First-principles data

formula, space group, case, functional, remark, result
Be4CdTe5(100) surface, "I-4m2, no. 119", 8.1 Å thick film, r2SCAN, -, valence band maximum below the vacuum level 5.12 eV
Fe3As, "Pm-3n, no. 223", "neutral Fe antisite on the As site, 32 atoms/cell", r2SCAN, -, mean outward displacement of first-shell atoms from the defect site -0.022 angstrom; largest displacement of a host atom 0.022 angstrom
CuMnBr6, "C2/m, no. 12", "Bi replacing Cu, 1 in every 4 substituted", rVV10, doubtful, total spin moment m_s of the cell 10 μB
L12 FePd3, "Pm-3m, no. 221", "Bi replacing Pd, 1 in every 24 substituted", PET-OMat-S (machine-learned potential), -, substitutional energy 0.52 eV